{"formula": "AgInGa11", "sg": "C2/m", "xc": "DFT-r2SCAN", "states at the Fermi level [per eV per atom]": 0.37}
{"formula": "YbPdGa2", "sg": "Cmcm", "xc": "DFT-r2SCAN", "remark": "metallic, and in good metals electrons carry most of the heat", "bulk over shear modulus": 2.51, "longitudinal sound speed [km/s]": 3.82, "transverse sound speed [km/s]": 1.95, "mean sound speed [km/s]": 2.18, "Debye temperature [K]": 246, "minimum lattice thermal conductivity [W/(m K)]": 0.62}